{"formula": "Cs2 Hg1 Se2", "sg": "Pbam", "xc": "r2SCAN+rVV10 shifted to the HSE06 gap", "refractive index at long wavelengths": 2.07, "electronic permittivity": 4.29, "refractive index at 589 nm": 2.19, "birefringence at long wavelengths": 0.449, "birefringence at 589 nm": 0.567, "Abbe number": 11}